Computed values

Crystal & Symmetry & System & Theory & Result \\
\hline
Ca2Ir5B4 & Fmmm & Ni substituting for Ir (site 3 of 3), 1 in 15 & TM & electronic DOS in a window of about ±0.4 eV centered on the Fermi energy 0.283 states/eV per atom \\
Ba3Ga2Si4 & C2/m & Sn substituting for Ga, 1 in 6 & MACE-MPA-0 (machine-learned potential) & energy of substitution 0.36 eV \\